Computed values

Calculations on tetragonal sodium lithium fluoride Na₃Li₂F₅ (I4/mmm) with PBEsol yield a V/N of 10.9 Å³ per atom.

With r2SCAN, we obtain for monoclinic tungsten titanium oxide WTi₃O₈ (C2/m) (+2% equibiaxial strain in (001)) a max. atomic spin moment ms of 1.002 Bohr magnetons, a strain energy of 7.151 meV/atom and a mean in-plane normal stress in the tension-positive convention of 5.806 GPa.

With LDA, we obtain for ferroelectric orthorhombic zirconium dioxide (uniaxial strain ∥ [100]: +1.2%) a strain energy of 1.446 meV/atom and a uniaxial stress σ (positive in tension) of 3.720 GPa.

Calculations on Li2CuSb (F-43m) with HSE06 yield a calculated direct gap Eg,dir of 2.036 eV.

Calculations on NaBa3BiO6 (R-3c) (-1% uniaxial strain along [1-100]) with MACE-MPA-0 (machine-learned potential) yield a strain energy of 0.482 meV/atom and a uniaxial stress σ (positive in tension) of -0.853 GPa.

With PBEsol, we obtain for WMo6C7 (P-6m2) (at 2 GPa) a relative change in volume ΔV/V0 of -0.525 %.

Calculations on rhombohedral Ni-Cu-Sn compound Ni₃Cu₃Sn₂ (R3̄m) (external pressure of 7.5 GPa) with MACE-MPA-0 (machine-learned potential) yield a V/N of 13.0 Å³ per atom.

Calculations on hexagonal MoTi₂C₂Si (P6̄m2) with r2SCAN (remark: doubtful: the average over energy may be far from the value at the Fermi level itself, and can even change the other way) yield a near-Fermi-level density of states (DOS, window half-width ≈ 0.4 eV) of 0.407 states/eV per atom.

Calculations on ZrTaN2 (P-6m2) (-2.25% uniaxial strain along [11-20]) with PBE (remark: without LO-TO splitting) yield a maximum zone-center phonon frequency (no LO-TO splitting) of 643 1/cm.

Calculations on orthorhombic indium gallium phosphide In₃GaP₄ (Amm2) (cell parameters taken from In₃GaAs₄) with PBEsol yield an average nearest-neighbor distance of 2.543 Å and a mean distance between the phosphorus site and the 4 closest atoms of 2.592 Å.

Calculations on orthorhombic BiSbSe₂I₂ (Pmn2₁) (-1.5% equibiaxial strain in (010)) with PBE+D3(BJ) yield a V/N of 30.7 Å³ per atom.

Calculations on hexagonal Mg-Zn compound MgZn (P6̄m2) with r2SCAN (remark: doubtful: it includes the strain energy of another functional's geometry) yield a total-energy difference E − E_P63/mmc of 92.40 meV/atom.